Within r²SCAN, Ca2Ir3ZnAl4 (space group P-4m2) is found to have a reflectance (450 nm) of 55 %, a reflectance (550 nm) of 58 %, a reflectance (633 nm) of 67 % and a reflectance (650 nm) of 68 %.
Within r2SCAN+rVV10, monoclinic YCI (space group C2/m) is found to have a reflectance (450 nm) of 21 %, a reflectance (550 nm) of 21 %, a reflectance (633 nm) of 33 % and a reflectance (650 nm) of 33 %.
CaRh2IrGa4 (space group R-3m) was studied in r²SCAN, where its reflectance (450 nm) equals 44 %, its reflectance (550 nm) equals 53 %, its reflectance (633 nm) equals 53 % and its reflectance (650 nm) equals 52 %.
Sr2PtAl7 (space group P-4m2) was studied in r²SCAN, where its reflectance (450 nm) equals 59 %, its reflectance (550 nm) equals 60 %, its reflectance (633 nm) equals 61 % and its reflectance (650 nm) equals 60 %.
HfCuAl (space group P-62m) was studied in r²SCAN, where its reflectance (450 nm) equals 58 %, its reflectance (550 nm) equals 55 %, its reflectance (633 nm) equals 53 % and its reflectance (650 nm) equals 54 %.
tetragonal Ag₂Cs₃Br₇ (space group I4/mmm) was studied in r2SCAN+rVV10, where its reflectance (450 nm) equals 2 %, its reflectance (550 nm) equals 5 %, its reflectance (633 nm) equals 11 % and its reflectance (650 nm) equals 13 %.
Within r²SCAN, SrPtSn2Ge (space group I4mm) is found to have a reflectance (450 nm) of 58 %, a reflectance (550 nm) of 54 %, a reflectance (633 nm) of 54 % and a reflectance (650 nm) of 53 %.
orthorhombic Ga₄Mg₂Sr (space group Immm) was studied in r²SCAN, where its reflectance (450 nm) equals 53 %, its reflectance (550 nm) equals 52 %, its reflectance (633 nm) equals 50 % and its reflectance (650 nm) equals 49 %.
Within r²SCAN, orthorhombic Zr₃CN₂ (space group Immm) is found to have a reflectance (450 nm) of 13 %, a reflectance (550 nm) of 48 %, a reflectance (633 nm) of 77 % and a reflectance (650 nm) of 80 %.
cubic AgCuMgY (space group F4̄3m) was studied in r²SCAN, where its reflectance (450 nm) equals 32 %, its reflectance (550 nm) equals 52 %, its reflectance (633 nm) equals 71 % and its reflectance (650 nm) equals 73 %.
Within r²SCAN, cubic AlCuPtPd (space group F4̄3m) is found to have a reflectance (450 nm) of 47 %, a reflectance (550 nm) of 57 %, a reflectance (633 nm) of 60 % and a reflectance (650 nm) of 61 %.
cubic RhNb₁₅ (space group Pm3̄m) was studied in r²SCAN, where its reflectance (450 nm) equals 60 %, its reflectance (550 nm) equals 62 %, its reflectance (633 nm) equals 64 % and its reflectance (650 nm) equals 64 %.
orthorhombic Ga₃Cu₅ (space group Cmmm) was studied in r²SCAN, where its reflectance (450 nm) equals 64 %, its reflectance (550 nm) equals 77 %, its reflectance (633 nm) equals 78 % and its reflectance (650 nm) equals 78 %.
CoNiAs4 (space group P2/m) was studied in r²SCAN, where its reflectance (450 nm) equals 54 %, its reflectance (550 nm) equals 55 %, its reflectance (633 nm) equals 52 % and its reflectance (650 nm) equals 51 %.
orthorhombic Pd₄NaP₂ (space group Cmmm) was studied in r²SCAN, where its reflectance (450 nm) equals 53 %, its reflectance (550 nm) equals 55 %, its reflectance (633 nm) equals 58 % and its reflectance (650 nm) equals 59 %.
Within r²SCAN, YVFe2 (space group P4/mmm) is found to have a reflectance (450 nm) of 56 %, a reflectance (550 nm) of 57 %, a reflectance (633 nm) of 59 % and a reflectance (650 nm) of 59 %.